Calculated properties

PBEsol predicts that W$_2$Nb$_3$ (space group No. 139) (remark: without LO-TO splitting) has a highest zone-center phonon frequency of 249 cm⁻¹.
PET-OMat-S (machine-learned potential) predicts that ZnMgGe$_2$As$_4$ (space group No. 7) has a volume of 24.6 Å³ per atom.
r2SCAN gives LiLaYC3O9F (space group P3m1) a density of 4.045 g/cm³, a mean distance to the nearest neighbour of 1.512 Å, a lattice constant a of 4.978 Å, a lattice constant c of 8.298 Å, a mean distance from La to its 10 nearest neighbours of 2.562 Å and a mean distance from Y to its 10 nearest neighbours of 2.483 Å.
r2SCAN+rVV10 gives Cr$_5$S$_4$ (space group No. 87) (remark: not the ground state; doubtful) a volume of 18.2 Å³ per atom.
r2SCAN gives PbHgSeTe (space group P3m1) (remark: without LO-TO splitting) a highest zone-center phonon frequency of 159 cm⁻¹.
PBEsol gives PtCo$_3$N (space group No. 221) (remark: without LO-TO splitting) a highest zone-center phonon frequency of 572 cm⁻¹.
r2SCAN predicts that Y3Ni2Ag (space group P4/mmm) has a lowest optical phonon at the zone centre (negative if imaginary) of 55.58 cm⁻¹.
r2SCAN predicts that AlRuNb$_6$C$_4$ (space group No. 187) has a volume of 13.3 Å³ per atom.